Simulation summary

| Formula | Space group | Case | Functional | Strain-induced change in total energy [meV atom⁻¹] | ⟨σ∥⟩ (tension positive) [GPa] |
|---|---|---|---|---|---|
| CdZnO2 | P3m1, No. 156 | +1.5% (0001) biaxial strain, out-of-plane dimension fixed | PBEsol | 4.093 | 3.317 |
| Ba2LaTaO6 | C2/m, No. 12 | biaxially strained by -1% in the (001) plane | PW91 | 1.853 | -1.789 |